Simulation summary

1. Cu$_2$GeTe$_2$Se [#36], temperature: 300: HSE c-axis lattice thermal conductivity at room temperature from the Boltzmann transport equation with HSE06 4.53 W/(m K)